Calculated properties

Formula, Symmetry, Theory, Directionally averaged hole effective mass (harmonic mean) [m_e], Voigt–Reuss–Hill shear modulus [GPa], Aggregate Young's modulus Y (VRH) [GPa], Second-order elastic constant C11 [GPa], Second-order elastic constant C12 [GPa]
trigonal Mg3P2 (magnesium phosphide), "P-3m1, trigonal", DFT-PBEsol, 0.295, 30.16, 78.24, 118.0, 55.68